DFT results

At the DFT-r2SCAN level, Ta2Nb3Mo2 in No. 12 shows a free-carrier plasma energy without interband screening of 6.03 eV, a lowest principal unscreened plasma frequency of 5.87 eV, a lowest volume plasmon energy Ep of 10.58 eV, a −ε1/ε2 at 633 nm of 0.11, a solar absorptance at zero transmittance of 33 % and a luminous transmittance T_lum for a 10 nm thin film of 19 %.
At the DFT-r2SCAN level, MgNi6Zn5 in No. 71 shows a free-carrier plasma energy without interband screening of 5.82 eV, a lowest principal unscreened plasma frequency of 4.81 eV, a lowest volume plasmon energy Ep of 13.04 eV, a −ε1/ε2 at 633 nm of 0.58, a solar absorptance at zero transmittance of 37 % and a luminous transmittance T_lum for a 10 nm thin film of 36 %.
At the DFT-r2SCAN level, Li2CdPb in No. 225 shows a free-carrier plasma energy without interband screening of 6.92 eV, a lowest volume plasmon energy Ep of 10.71 eV, a −ε1/ε2 at 633 nm of 1.0, a solar absorptance at zero transmittance of 25 %, a luminous transmittance T_lum for a 10 nm thin film of 16 % and a mean imaginary part of the interband dielectric function from 800 to 2500 nm of 14.
At the DFT-r2SCAN level, SrNi3Au2 in No. 191 shows a free-carrier plasma energy without interband screening of 4.09 eV, a lowest principal unscreened plasma frequency of 3.49 eV, a lowest volume plasmon energy Ep of 9.89 eV, a −ε1/ε2 at 633 nm of 0.26, a solar absorptance at zero transmittance of 41 % and a luminous transmittance T_lum for a 10 nm thin film of 27 %.
According to DFT-r2SCAN, Cu2Au3Ge in No. 123 has a free-carrier plasma energy without interband screening of 6.83 eV, a −ε1/ε2 at 633 nm of 1.0, a solar absorptance at zero transmittance of 24 %, a luminous transmittance T_lum for a 10 nm thin film of 27 %, a spectral width of the indefinite-permittivity range of 0.00 eV and a mean imaginary part of the interband dielectric function from 800 to 2500 nm of 51.
According to DFT-r2SCAN, Zr4GaN2 in No. 63 has a free-carrier plasma energy without interband screening of 3.27 eV, a lowest principal unscreened plasma frequency of 2.34 eV, a lowest volume plasmon energy Ep of 15.90 eV, a solar absorptance at zero transmittance of 46 %, a luminous transmittance T_lum for a 10 nm thin film of 28 % and a spectral width of the indefinite-permittivity range of 0.00 eV.
According to r2SCAN+U, Sr2MnPtO6 in No. 87 has a free-carrier plasma energy without interband screening of 2.38 eV, a lowest principal unscreened plasma frequency of 1.08 eV, a solar absorptance at zero transmittance of 66 %, a luminous transmittance T_lum for a 10 nm thin film of 63 %, a spectral width of the indefinite-permittivity range of 0.53 eV and a mean imaginary part of the interband dielectric function from 800 to 2500 nm of 7.0.
According to DFT-r2SCAN, Y2RhPt3In2 in No. 156 has a free-carrier plasma energy without interband screening of 4.07 eV, a lowest principal unscreened plasma frequency of 3.53 eV, a lowest volume plasmon energy Ep of 12.37 eV, a −ε1/ε2 at 633 nm of 0.25, a solar absorptance at zero transmittance of 39 % and a luminous transmittance T_lum for a 10 nm thin film of 30 %.